Q: What does PBEsol on HSE06 geometries give for the Zn_Sn–Ga_Sn center in rutile SnO2 in P42/mnm (charge -2, spin 1/2, about Cs symmetry, nucleus: Sn with 6 O at 2.05 to 2.09 Å, 3.63 Å from the atom with the most spin) (remark: the isotropic part lacks core polarization)?
A: The isotropic component of the tin-119 hyperfine tensor is 30.0 MHz and the axial component b of the tin-119 hyperfine tensor (A∥ = A_iso + 2b) is -0.32 MHz.